First-principles data

When Nb4N5 (space group P-4m2, No. 115) is calculated with DFT (r2SCAN), the bulk modulus is 283 GPa. When BaPd (space group P63/mmc) is calculated with DFT (PBEsol), the bulk modulus is 44 GPa.